DFT results

## ordered PdIn0.75Ga0.25 (R3)
r2SCAN results
stiffness matrix element C15: 5.8 GPa

## C6H18Cl2N2O2 (P-1)
r²SCAN+rVV10 results
stiffness matrix element C11: 30.1 GPa
stiffness matrix element C12: 16.6 GPa
stiffness matrix element C13: 12.7 GPa
stiffness matrix element C22: 24.3 GPa
stiffness matrix element C23: 12.1 GPa
stiffness matrix element C33: 30.4 GPa

## BiAsSe3 (R3m)
r²SCAN+rVV10 results
stiffness matrix element C11: 87.6 GPa
stiffness matrix element C12: 35.1 GPa
stiffness matrix element C13: 20.1 GPa
stiffness matrix element C33: 38.7 GPa
stiffness matrix element C44: 18.0 GPa
stiffness matrix element C14: -6.9 GPa

## CaCu2In2 (C2/m)
r2SCAN results
stiffness matrix element C46: 1.3 GPa